Simulation summary

When MnCl2 [P-3m1] is calculated with r2SCAN+U+rVV10, the energy separation to the next valence band of the same spin is 0.00 eV.
We ran r2SCAN+rVV10 on C4H10BN3 [#14] and found that its electric field gradient V_zz at B is 0.58 ×10²¹ V/m², its asymmetry parameter of the electric field gradient at B is 0.51, its size of the B NMR quadrupolar coupling C_Q is 0.573 MHz and its highest pure quadrupole resonance frequency of boron is 0.298 MHz.
When Ti10GeBi6 [#162] is calculated with DFT (r2SCAN), the average volume of titanium atoms by Bader partitioning is 13.1 Å^3, the average volume of germanium atoms by Bader partitioning is 24.0 Å^3 and the average volume of bismuth atoms by Bader partitioning is 29.9 Å^3.
We ran r2SCAN+U+rVV10 on MnRb2HCl6 [#139] and found that its m_h* (ab plane) is 4.6 m_e and its m*_h,∥c is 0.38 m_e.